{"formula": "gaseous GeH2(OH)2", "case": "name: dihydroxygermane", "xc": "binary-encounter-Bethe (BEB) theory on G0W0 levels//ωB97X-D3(BJ)", "remark": "not checked against measurements", "total electron-impact ionization cross section at 100 eV [Å²]": 7.75, "total electron-impact ionization cross section at 200 eV [Å²]": 6.36, "total electron-impact ionization cross section at 500 eV [Å²]": 3.83, "total electron-impact ionization cross section at 1000 eV [Å²]": 2.35}
{"formula": "aqueous Ge–Si oxidation reaction between H2O2 and the GeH2F–SiH3 molecular cluster model of SiGe", "case": "1 M etchant, +3 explicit H2O, multi-step oxidation", "xc": "PBE0-D3(BJ)/SMD//B3LYP-D4", "remark": "this method missed its lab check", "Gibbs energy of the reactant complex relative to the separated reactants (25 °C) [kJ/mol]": 23.4, "Gibbs energy of the intermediate relative to the separated reactants (with the bond whole, 25 °C) [kJ/mol]": 69.1, "Gibbs energy of the second transition state relative to the separated reactants (Ge-O forms, Ge-Si breaks and O-O breaks, 25 °C) [kJ/mol]": 100.6, "Gibbs energy of the product complex relative to the separated reactants (25 °C) [kJ/mol]": -406.7}
{"formula": "surface reaction H2O_ads → OH_ads + H_ads on Rh(111) with 11.9 × 10¹⁴ cm⁻² of preadsorbed F", "case": "surface cell area 1.01 nm²", "xc": "harmonic transition-state theory on RPBE//rev-vdW-DF2", "log10 of the forward rate constant in s⁻¹ (200 °C)": -12.1, "log10 of the forward rate constant in s⁻¹ (300 °C)": -7.6, "log10 of the forward rate constant in s⁻¹ (400 °C)": -4.5, "log10 of the backward rate constant in s⁻¹ (300 °C, per site at unit coverages)": 10.1, "log10 of the reaction probability per collision from the gas (300 °C, if the layer doesn't block it)": -18.2}
{"formula": "reaction Cu(hfac)2(g) + 3 Al(C2H5)3(g) → CuAl(s) + 2 Al(C2H5)2(hfac)(g) + 5 C2H4(g) + 5/2 H2(g)", "case": "hfac: hexafluoroacetylacetonate", "xc": "ωB97M(2) with measured sublimation enthalpies and rev-vdW-DF2's formation energy of the solid", "remark": "the same calculation in ωB97M-V missed its lab check", "reaction enthalpy at 298 K [eV]": -1.25}
{"formula": "Cl_O defect in amorphous InGaZnO4 with a low mass density of 5.53 g cm⁻³", "case": "O site originally coordinated by two Ga at 1.81 and 1.90 Å and one In at 2.14 Å", "xc": "HSE06 (relaxed in HSE06)", "remark": "a learned potential made the glass; not checked against measurements; one site in one model", "reaction energy of filling the O vacancy (negative if favourable) (from ½Cl2, charge 0 when empty and +1 when filled, Fermi level at the conduction band minimum) [eV]": -1.64, "reaction energy of filling the O vacancy (negative if favourable) (from ½Cl2, charge +2 when empty and +1 when filled, Fermi level at the conduction band minimum) [eV]": -1.41}
{"formula": "monoclinic gallia", "case": "nearest-neighbor C_{O}–Li_{Ga} pair, charge +1, spin 1/2, on the Ga site with 6 O at a mean 2.00 Å and the O site with 4 Ga at a mean 2.01 Å, about Cs symmetry, nucleus: Ga with 4 O at 1.82 to 1.90 Å, 2.94 Å from the atom with the most spin, mean of 2 alike", "xc": "hybrid DFT (HSE06)", "remark": "this charge is never the stable one; the isotropic part lacks core polarization", "isotropic ⁶⁹Ga hyperfine coupling a [MHz]": 132, "axial ⁶⁹Ga hyperfine coupling b (A∥ = a + 2b) [MHz]": 6.47}
{"formula": "zinc blende Si0.5Ge0.5", "sg": "F-43m", "case": "Ag_{Si} defect, atomically ordered alloy, net magnetization 1 μB/cell (q = 0), 2 μB/cell (q = -1)", "xc": "DD-r2SCAN", "remark": "the spin is unsure; such values missed their lab check", "vertical emission energy if radiative (electron capture at charge 0) [eV]": 0.53, "vertical photoionization energy (electron release from charge -1) [eV]": 0.68, "vertical emission energy if radiative (hole capture at charge -1) [eV]": 0.41, "vertical photoionization energy (hole release from charge 0) [eV]": 0.57}
{"formula": "H3PO4-mediated Si–O bond scission in the SiO2 model cluster SiF3-OSi(OH)3 in water", "case": "+1 explicit H2O, [etchant] = 1 M, associative route", "xc": "ωB97M-V/SMD//B3LYP-D4", "remark": "this method missed its lab check; the change with temperature is unreliable", "Gibbs energy barrier at 80 °C (largest rise from the reactants or any minimum reached first) [kJ/mol]": 57.3, "log10 of the Eyring rate per bond in s⁻¹ (80 °C, 1 mol/L of etchant)": 4.4, "Gibbs energy barrier at 160 °C (largest rise from the reactants or any minimum reached first) [kJ/mol]": 73.8, "log10 of the Eyring rate per bond in s⁻¹ (160 °C, 1 mol/L of etchant)": 4.1}